At the HSE06 + spin-orbit coupling level, an InAlN (In fraction 0.3125)/AlGaN (Al fraction 0.25) heterostructure, (10−10) orientation, at the in-plane lattice constant of GaN (remark: the electron barrier from the first layer into the second missed its lab check) shows a calculated band gap Eg of In₀.₃₁₂₅Al₀.₆₈₇₅N of 3.229 eV.